Computed values

- pair of neutral Pd and Bi atoms in vacuum, in the lowest electronic state located: scalar-relativistic r2SCAN splitting between the two lowest-energy electron configurations found (R = 0.6 Å) 0.20 eV, splitting between the two lowest-energy electron configurations found (R = 0.7 Å) 0.63 eV, splitting between the two lowest-energy electron configurations found (R = 0.9 Å) 0.03 eV, splitting between the two lowest-energy electron configurations found (R = 1.1 Å) 0.35 eV, splitting between the two lowest-energy electron configurations found (R = 1.2 Å) 0.82 eV, splitting between the two lowest-energy electron configurations found (R = 1.3 Å) 0.39 eV
- pair of neutral Y and Ba atoms in vacuum, in the lowest electronic state located: scalar-relativistic r2SCAN splitting between the two lowest-energy electron configurations found (R = 1.3 Å) 0.27 eV, splitting between the two lowest-energy electron configurations found (R = 1.4 Å) 0.42 eV, splitting between the two lowest-energy electron configurations found (R = 1.5 Å) 0.15 eV, splitting between the two lowest-energy electron configurations found (R = 1.6 Å) 0.13 eV, splitting between the two lowest-energy electron configurations found (R = 1.8 Å) 0.39 eV, splitting between the two lowest-energy electron configurations found (R = 2 Å) 0.52 eV
- pair of neutral Ne and In atoms in vacuum, in the lowest electronic state located: scalar-relativistic r2SCAN splitting between the two lowest-energy electron configurations found (R = 0.25 Å) 0.98 eV, splitting between the two lowest-energy electron configurations found (R = 0.3 Å) 0.86 eV, splitting between the two lowest-energy electron configurations found (R = 0.4 Å) 0.66 eV, splitting between the two lowest-energy electron configurations found (R = 0.45 Å) 0.73 eV, splitting between the two lowest-energy electron configurations found (R = 0.5 Å) 0.59 eV, splitting between the two lowest-energy electron configurations found (R = 0.6 Å) 0.86 eV
- pair of neutral Tc and I atoms in vacuum, in the lowest electronic state located: scalar-relativistic r2SCAN splitting between the two lowest-energy electron configurations found (R = 0.45 Å) 0.78 eV, splitting between the two lowest-energy electron configurations found (R = 0.6 Å) 0.89 eV, splitting between the two lowest-energy electron configurations found (R = 0.7 Å) 0.17 eV, splitting between the two lowest-energy electron configurations found (R = 0.9 Å) 0.50 eV, splitting between the two lowest-energy electron configurations found (R = 1 Å) 0.34 eV, splitting between the two lowest-energy electron configurations found (R = 1.1 Å) 0.10 eV
- pair of neutral F and Ar atoms in vacuum, in the lowest electronic state located: scalar-relativistic r2SCAN splitting between the two lowest-energy electron configurations found (R = 2.2 Å) 0.85 eV, splitting between the two lowest-energy electron configurations found (R = 2.4 Å) 0.46 eV
- an isolated pair of neutral Cr and Tl atoms, lowest electronic state found: scalar-relativistic r2SCAN splitting between the two lowest-energy electron configurations found (R = 1.1 Å) 0.24 eV, splitting between the two lowest-energy electron configurations found (R = 1.3 Å) 0.34 eV, splitting between the two lowest-energy electron configurations found (R = 1.4 Å) 0.12 eV, splitting between the two lowest-energy electron configurations found (R = 1.5 Å) 0.29 eV, splitting between the two lowest-energy electron configurations found (R = 1.6 Å) 0.01 eV, splitting between the two lowest-energy electron configurations found (R = 1.8 Å) 0.28 eV
- pair of neutral Al and Sc atoms in vacuum, in the lowest electronic state located: scalar-relativistic r2SCAN splitting between the two lowest-energy electron configurations found (R = 0.15 Å) 0.60 eV, splitting between the two lowest-energy electron configurations found (R = 0.2 Å) 0.65 eV, splitting between the two lowest-energy electron configurations found (R = 0.25 Å) 0.31 eV, splitting between the two lowest-energy electron configurations found (R = 0.3 Å) 0.15 eV, splitting between the two lowest-energy electron configurations found (R = 0.8 Å) 0.14 eV, splitting between the two lowest-energy electron configurations found (R = 0.9 Å) 0.71 eV
- an isolated pair of neutral V and Co atoms, lowest electronic state found: scalar-relativistic r2SCAN splitting between the two lowest-energy electron configurations found (R = 0.2 Å) 0.10 eV, splitting between the two lowest-energy electron configurations found (R = 0.25 Å) 0.64 eV, splitting between the two lowest-energy electron configurations found (R = 0.3 Å) 0.81 eV, splitting between the two lowest-energy electron configurations found (R = 0.45 Å) 0.26 eV, splitting between the two lowest-energy electron configurations found (R = 0.7 Å) 0.88 eV, splitting between the two lowest-energy electron configurations found (R = 0.8 Å) 0.26 eV
- pair of neutral Ti and Zr atoms in vacuum, in the lowest electronic state located: scalar-relativistic r2SCAN splitting between the two lowest-energy electron configurations found (R = 1.1 Å) 0.04 eV, splitting between the two lowest-energy electron configurations found (R = 1.2 Å) 0.40 eV, splitting between the two lowest-energy electron configurations found (R = 1.3 Å) 0.54 eV, splitting between the two lowest-energy electron configurations found (R = 1.4 Å) 0.50 eV, splitting between the two lowest-energy electron configurations found (R = 1.5 Å) 0.48 eV, splitting between the two lowest-energy electron configurations found (R = 1.6 Å) 0.46 eV
- an isolated pair of neutral He and Ag atoms, lowest electronic state found: scalar-relativistic r2SCAN splitting between the two lowest-energy electron configurations found (R = 0.3 Å) 0.73 eV, splitting between the two lowest-energy electron configurations found (R = 0.35 Å) 0.86 eV, splitting between the two lowest-energy electron configurations found (R = 0.4 Å) 0.93 eV, splitting between the two lowest-energy electron configurations found (R = 0.45 Å) 0.97 eV
- an isolated pair of neutral Li and I atoms, lowest electronic state found: scalar-relativistic r2SCAN splitting between the two lowest-energy electron configurations found (R = 0.1 Å) 0.07 eV
- an isolated pair of neutral F and Cr atoms, lowest electronic state found: scalar-relativistic r2SCAN splitting between the two lowest-energy electron configurations found (R = 0.45 Å) 0.58 eV, splitting between the two lowest-energy electron configurations found (R = 0.6 Å) 0.79 eV, splitting between the two lowest-energy electron configurations found (R = 0.7 Å) 0.70 eV, splitting between the two lowest-energy electron configurations found (R = 0.8 Å) 0.40 eV, splitting between the two lowest-energy electron configurations found (R = 0.9 Å) 0.30 eV, splitting between the two lowest-energy electron configurations found (R = 1 Å) 0.40 eV
- pair of neutral Li and Mo atoms in vacuum, in the lowest electronic state located: scalar-relativistic r2SCAN splitting between the two lowest-energy electron configurations found (R = 0.5 Å) 0.13 eV, splitting between the two lowest-energy electron configurations found (R = 0.6 Å) 0.51 eV, splitting between the two lowest-energy electron configurations found (R = 0.7 Å) 0.76 eV, splitting between the two lowest-energy electron configurations found (R = 0.8 Å) 0.67 eV, splitting between the two lowest-energy electron configurations found (R = 0.9 Å) 0.44 eV, splitting between the two lowest-energy electron configurations found (R = 1 Å) 0.20 eV
- pair of neutral Na and P atoms in vacuum, in the lowest electronic state located: scalar-relativistic r2SCAN splitting between the two lowest-energy electron configurations found (R = 1.4 Å) 0.62 eV, splitting between the two lowest-energy electron configurations found (R = 1.5 Å) 0.25 eV, splitting between the two lowest-energy electron configurations found (R = 1.6 Å) 0.18 eV, splitting between the two lowest-energy electron configurations found (R = 1.8 Å) 0.49 eV, splitting between the two lowest-energy electron configurations found (R = 2 Å) 0.01 eV, splitting between the two lowest-energy electron configurations found (R = 2.2 Å) 0.31 eV
- pair of neutral Cd and Hf atoms in vacuum, in the lowest electronic state located: scalar-relativistic r2SCAN splitting between the two lowest-energy electron configurations found (R = 1 Å) 0.63 eV, splitting between the two lowest-energy electron configurations found (R = 1.1 Å) 0.32 eV, splitting between the two lowest-energy electron configurations found (R = 1.2 Å) 0.01 eV, splitting between the two lowest-energy electron configurations found (R = 1.3 Å) 0.29 eV, splitting between the two lowest-energy electron configurations found (R = 1.4 Å) 0.41 eV, splitting between the two lowest-energy electron configurations found (R = 1.5 Å) 0.41 eV
- pair of neutral Fe and Tc atoms in vacuum, in the lowest electronic state located: scalar-relativistic r2SCAN splitting between the two lowest-energy electron configurations found (R = 0.45 Å) 0.33 eV, splitting between the two lowest-energy electron configurations found (R = 0.5 Å) 0.25 eV, splitting between the two lowest-energy electron configurations found (R = 0.6 Å) 0.14 eV, splitting between the two lowest-energy electron configurations found (R = 0.7 Å) 0.02 eV, splitting between the two lowest-energy electron configurations found (R = 0.8 Å) 0.18 eV, splitting between the two lowest-energy electron configurations found (R = 0.9 Å) 0.15 eV
- pair of neutral Li and Mn atoms in vacuum, in the lowest electronic state located: scalar-relativistic r2SCAN splitting between the two lowest-energy electron configurations found (R = 2 Å) 0.42 eV, splitting between the two lowest-energy electron configurations found (R = 2.2 Å) 0.31 eV, splitting between the two lowest-energy electron configurations found (R = 2.4 Å) 0.10 eV
- pair of neutral Pd and Hf atoms in vacuum, in the lowest electronic state located: scalar-relativistic r2SCAN splitting between the two lowest-energy electron configurations found (R = 0.4 Å) 0.43 eV, splitting between the two lowest-energy electron configurations found (R = 0.45 Å) 0.03 eV, splitting between the two lowest-energy electron configurations found (R = 0.5 Å) 0.36 eV, splitting between the two lowest-energy electron configurations found (R = 0.6 Å) 0.14 eV, splitting between the two lowest-energy electron configurations found (R = 0.7 Å) 0.67 eV, splitting between the two lowest-energy electron configurations found (R = 0.8 Å) 0.27 eV
- pair of neutral K and I atoms in vacuum, in the lowest electronic state located: scalar-relativistic r2SCAN splitting between the two lowest-energy electron configurations found (R = 1 Å) 0.75 eV, splitting between the two lowest-energy electron configurations found (R = 1.1 Å) 0.62 eV, splitting between the two lowest-energy electron configurations found (R = 1.2 Å) 0.54 eV, splitting between the two lowest-energy electron configurations found (R = 1.3 Å) 0.25 eV, splitting between the two lowest-energy electron configurations found (R = 1.4 Å) 0.50 eV, splitting between the two lowest-energy electron configurations found (R = 1.5 Å) 0.90 eV
- pair of neutral Mo and I atoms in vacuum, in the lowest electronic state located: scalar-relativistic r2SCAN splitting between the two lowest-energy electron configurations found (R = 1.4 Å) 0.18 eV, splitting between the two lowest-energy electron configurations found (R = 1.5 Å) 0.17 eV, splitting between the two lowest-energy electron configurations found (R = 1.6 Å) 0.06 eV, splitting between the two lowest-energy electron configurations found (R = 1.8 Å) 0.51 eV
- an isolated pair of neutral F and Ta atoms, lowest electronic state found: scalar-relativistic r2SCAN splitting between the two lowest-energy electron configurations found (R = 1.2 Å) 0.81 eV, splitting between the two lowest-energy electron configurations found (R = 1.3 Å) 0.82 eV, splitting between the two lowest-energy electron configurations found (R = 1.4 Å) 0.84 eV, splitting between the two lowest-energy electron configurations found (R = 1.5 Å) 0.81 eV
- pair of neutral Cs and La atoms in vacuum, in the lowest electronic state located: scalar-relativistic r2SCAN splitting between the two lowest-energy electron configurations found (R = 1.6 Å) 0.17 eV, splitting between the two lowest-energy electron configurations found (R = 1.8 Å) 0.03 eV, splitting between the two lowest-energy electron configurations found (R = 2 Å) 0.03 eV, splitting between the two lowest-energy electron configurations found (R = 2.2 Å) 0.12 eV, splitting between the two lowest-energy electron configurations found (R = 2.4 Å) 0.06 eV, splitting between the two lowest-energy electron configurations found (R = 2.6 Å) 0.01 eV
- pair of neutral Ge and Pd atoms in vacuum, in the lowest electronic state located: scalar-relativistic r2SCAN splitting between the two lowest-energy electron configurations found (R = 1.1 Å) 0.10 eV, splitting between the two lowest-energy electron configurations found (R = 1.2 Å) 0.52 eV, splitting between the two lowest-energy electron configurations found (R = 1.3 Å) 0.16 eV, splitting between the two lowest-energy electron configurations found (R = 1.4 Å) 0.12 eV, splitting between the two lowest-energy electron configurations found (R = 1.5 Å) 0.31 eV, splitting between the two lowest-energy electron configurations found (R = 1.6 Å) 0.44 eV
- pair of neutral Sc and Br atoms in vacuum, in the lowest electronic state located: scalar-relativistic r2SCAN splitting between the two lowest-energy electron configurations found (R = 0.9 Å) 0.19 eV, splitting between the two lowest-energy electron configurations found (R = 1 Å) 0.25 eV, splitting between the two lowest-energy electron configurations found (R = 1.1 Å) 0.20 eV, splitting between the two lowest-energy electron configurations found (R = 1.2 Å) 0.32 eV, splitting between the two lowest-energy electron configurations found (R = 1.3 Å) 0.05 eV, splitting between the two lowest-energy electron configurations found (R = 1.4 Å) 0.34 eV